DFT results

Formula  Space group  Functional  Result
ScBrCl  P63mc  r2SCAN+rVV10  rigidity modulus 17 GPa; Young's modulus E 42 GPa
monoclinic KNa2Sc2Se6Ti  C2/m  PBEsol+DMFT at 600 K with a fixed double counting  DMFT magnetic-ion character of the band-edge states (lesser of the two edge values, 0 if there is no gap or a broad band defines it) 0.00 %
tetragonal Ir2O7Si  I41/a  r2SCAN+rVV10  maximum atomic magnetic moment μ_max 0.36 μB; saturation magnetic polarisation Js 0.00 T
monoclinic BiFr3NaPt2Sb3 (001)  Pm  r2SCAN+rVV10  specific surface energy 0.2 J m⁻²
tetragonal N2SiZn  I-42d  a learned potential, at 300 K with vibrations, on a structure that the potential relaxed and DFT didn't  mean atomic volume at T = 300 K from a machine-learned force field with lattice vibrations 10.30 A^3/atom
tetragonal Co4HNi7Pt  P4/mmm  r2SCAN  cell volume per atom 10 A^3/atom
tetragonal Au6Cs5 (110)  P4/mmm  r2SCAN  work function Φ 2.0 eV
trigonal C2Hf2NTa  P-3m1  the RPA on formation and cohesion (on r2SCAN's orbitals)  formation energy E_f at the RPA level -1.26 eV per atom; RPA cohesive energy 7.89 eV per atom
BeWN2  R3m  AFQMC on the volume (against r2SCAN)  relative change in cell volume on going from DFT to auxiliary-field QMC -0.5 %
trigonal SnSrTe2Y2  P-3m1  the RPA on formation and cohesion (on r2SCAN's orbitals)  RPA cohesive energy 4.47 eV per atom
monoclinic Ba4C3Sn  C2/m  r2SCAN  cell volume per atom 32 A^3/atom
ZrW  P321  r2SCAN  density 11.64 g/cm^3; decomposition energy (negative if stable) 34 meV atom⁻¹; cohesive energy 6.90 eV per atom; D(EF) 0.48 per eV per atom
FeSc2TaS6  F222  r2SCAN+rVV10  net spin moment 0.0 μ_B/atom
tetragonal C4CrNb4  I4/m  PBEsol  density 7.60 g/cm^3; decomposition energy (negative if stable) 79 meV atom⁻¹; D(EF) 0.37 per eV per atom
monoclinic Cu2HfO4  P21/c  r2SCAN  ΔEf -2.0 eV per atom
orthorhombic AlNbO6Pt  P21212  r2SCAN  net spin moment 0.0 μ_B/atom